Compound  Space group  Case  Method  Remark  Result
TiNbC  Cm  -  HSE06 hybrid DFT  doubtful: the cells may differ in a second way, such as a distortion that only some of them made, so their differences needn't come from the stated change  maximum phonon frequency at Γ (simulation cell) 675.8 cm⁻¹
GaAl5N3P3  P3m1  -  PET-OMat-S (machine-learned potential)  -  lowest q = 0 optical phonon frequency ν_opt (minus sign if imaginary) 59.99 cm⁻¹
NaY2AgSe4  P2/m  -1% uniaxial strain along [010]  HSE06 hybrid DFT  -  cell parameter a 7.204 Å; lattice parameter b 4.087 Å; c lattice constant 7.156 Å; theoretical density 5.225 g/cm3; mean nearest-neighbour distance 2.884 Å; smallest first-neighbour distance of selenium 2.850 Å
Fe2Pt3Ni  C2/m  -  r2SCAN+rVV10  -  average volume per atom 13.5 Å³/atom